Simulation summary

formula & symmetry & system & method & remark & result \\
\hline
Ta₂Nb₃C₂N₃ & P3m1 & neutral vacant niobium site (site 2 of 3), 40-atom cell & HSE & - & DOS near EF (about ±0.4 eV) 0.310 states/eV per atom \\
Ta2MoSi2 & P4/mbm & Al substituting for Si, 1 in 12 & GGA-PBEsol & - & ΔE_sub 1.02 eV \\
SrWGaO5 & C2/c & Ta substituting for W, 1 in 4 & GGA-PBEsol & - & ΔE_sub -3.09 eV \\
LaIrAl₂ & R3m & nickel replacing aluminum (site 2 of 2), 1 in 16 & r²SCAN & - & a-axis lattice constant 4.362 angstrom; c-axis length 15.82 angstrom; ⟨dNN⟩ (dopant site, 6-fold coordination) 2.604 angstrom; change in cell volume per atom -1.352 % \\
Li₂WO₄(IV) & - & (100) surface plane, 9.8 Å film & r²SCAN & - & VBM depth below vacuum 5.98 eV \\
Pt4LiCu11 & Amm2 & close pair & r²SCAN & - & closest separation of the Li atom pair 2.639 angstrom \\
AuAgSb & F4̄3m & - & PET-MAD-S 1.6 (machine-learned potential) & - & longitudinal wave velocity of the polycrystalline aggregate 2.974 km s⁻¹; polycrystalline shear wave velocity 0.901 km s⁻¹; elastic-constant Debye temperature TD 108.3 K \\
CoTeO3 & Pnma & (001) surface, 10.5 Å film & HISS & not the ground state & EA 2.26 eV \\
ordered BaLaZr₁.₅Ti₀.₅N₅ & I4mm & - & PET-MAD-S 1.6 (machine-learned potential) & - & volume per atom 15.7 Å³ per atom \\
L12 CrPt₃ & Pm3̄m & copper replacing chromium, 1 in 8 & r²SCAN & - & DOS near EF (about ±0.4 eV) 1.086 states/eV per atom; spin polarization ratio near the Fermi energy 43.96 %; maximum local spin moment 3.145 μ_B \\
YTaGe & P4/nmm & Sb substituting for Ge, 1 in 8 & OFR2 & - & DOS near EF (about ±0.4 eV) 0.730 states/eV per atom \\
PdFeOTe & P4/nmm & - & GGA-PBEsol & - & heat of formation -0.53 eV per atom \\
Hf3PTe3 & P21/m & I substituting for Te (4-fold site), 1 in 12 & GGA-PBEsol & - & ΔE_sub 0.14 eV \\
SnGe₂ & Imma & (110) surface plane, 9.9 Å film, hydrogen-capped & GGA-PBEsol & - & VBM depth below vacuum 4.63 eV \\
SrMg2AuGa & I4mm & - & r²SCAN & - & DOS near EF (about ±0.2 eV) 0.612 states/eV per atom \\
Ba₂PdZn₃Ga₄ & P4̄m2 & neutral vacant zinc site (4-fold site), 30-atom cell & GGA-PBEsol & - & DOS near EF (about ±0.4 eV) 0.529 states/eV per atom \\
Si₂CN₄ & Aea2 & - & HSE & - & theoretical maximum gap around the Fermi energy 5.793 eV; theoretical E_gap (HOMO-LUMO) 5.793 eV \\
Fe₃Pt₂Ni₃ & P4mm & gallium replacing iron (next to 6 Fe, 2 Ni and 4 Pt), 1 in 12 & GGA-PBEsol & - & a-axis lattice constant 3.632 angstrom; c-axis length 7.348 angstrom; ⟨dNN⟩ (dopant site, 12-fold coordination) 2.619 angstrom; change in cell volume per atom 0.521 % \\
KAuO₂ & Cmcm & (100) surface plane, 4.3 Å film & GGA-PBEsol & - & surface formation energy 0.17 J/m^2 \\
ordered K₀.₈Na₀.₂At & R3̄m & (112̄0) surface plane, 5.0 Å film & HSE & - & theoretical band gap 3.92 eV \\
IrRh₂Pt₁₂ & I4/m & - & GGA-PBEsol & - & DOS near EF (about ±0.4 eV) 1.514 states/eV per atom; formation energy referenced to the I4/m phases of RhPt₄ and IrPt₄ -1.452 meV per atom \\
Sr₈MgIn₂ & Immm & - & r²SCAN & - & DOS near EF (about ±0.4 eV) 0.794 states/eV per atom \\
Pt₂Au₃ & R3̄m & - & HSE & - & DOS near EF (about ±0.2 eV) 0.358 states/eV per atom \\
Y₄ZnAl₃ & P4/mmm & (110) surface plane, 5.0 Å film & HSE & - & E_vac − EF 3.05 eV \\
L12 NbRh₃ & - & (111) surface plane, 11.1 Å film & HSE & - & DOS near EF (about ±0.2 eV) 0.691 states/eV per atom \\
RbBiF₆ & R3̄ & (112̄0) surface plane, 7.8 Å film & TM & - & VBM depth below vacuum 9.77 eV \\
Ir₅Rh₄Co & P4/mmm & (110) surface plane, 7.6 Å film & r²SCAN & - & magnetization M 0.42 μ_B/atom \\
Nb₃CrAl₂C₂ & P3m1 & zinc replacing aluminum (15-fold site), 1 in 8 & rMS-RPBEl & doubtful: it includes the strain energy of another functional's geometry & ΔE_sub 0.54 eV \\
ordered CuAl₀.₅In₀.₂₅Ga₀.₂₅O₂ & C2/m & - & GGA-PBEsol & - & heat of formation -1.64 eV per atom \\
Ca₆S₅ & C2/m & neutral vacant sulfur site (site 2 of 3), 33-atom cell, S-rich & r²SCAN & - & defect formation energy 5.35 eV \\
Hf4IrAs & P4/mcc & Ga substituting for As, 1 in 4 & optPBE-vdW & - & DOS near EF (about ±0.4 eV) 0.918 states/eV per atom \\
CoPtCu₂ & P4mm & (110) surface plane, 5.6 Å film & HISS & - & DOS near EF (about ±0.2 eV) 0.260 states/eV per atom; spin polarization ratio near the Fermi energy 5.18 %; maximum local spin moment 2.543 μ_B \\